Q: What does PET-OMAD-S (machine-learned potential) give for tetragonal ReCrO₆ in P4mm?
A: The min. optical phonon freq. at Γ (imag. as negative) is -69.05 cm^-1.

Task: estimate the GGA-PBE result for rhombohedral Ga₂InBiO₆ in R3 ([11̄00], [0001] shear strain component = +3.6%).
Answer: effective mass of electrons 0.63 m_0